{"compound": "rock salt PbTe", "system": "Te monovacancy (VTe)", "method": "DD-RSH-CAM", "remark": "further charges may be stable", "(2+/0) transition level above the valence band [eV]": 0.60, "(2+/0) transition level below the conduction band [eV]": 0.33}
{"compound": "LiTaO3", "space_group": "Pnma", "system": "Li on Ta's site, in the growth that favours it most", "method": "r2SCAN with HSE06 band edges", "remark": "further charges may be stable", "energy of formation for net charge 0 with the electron chemical potential at the VBM [eV]": 5.38, "energy of formation for net charge -1 with the electron chemical potential at the VBM [eV]": 6.74, "energy of formation for net charge -2 with the electron chemical potential at the VBM [eV]": 8.61, "energy of formation for net charge -3 with the electron chemical potential at the VBM [eV]": 10.02, "energy of formation for net charge -4 with the electron chemical potential at the VBM [eV]": 11.58}
{"compound": "Ca3Cu2Zn2P4", "space_group": "P-3m1", "method": "HSE06 + spin-orbit coupling", "intrinsic Seebeck coefficient at 300 K with DOS scattering [μV K⁻¹]": 963}
{"compound": "K3OI", "space_group": "Pm-3m", "system": "I on O's site, in the growth that favours it most", "method": "r2SCAN+rVV10 with HSE06 band edges", "remark": "further charges may be stable", "midgap formation energy [eV]": 1.42}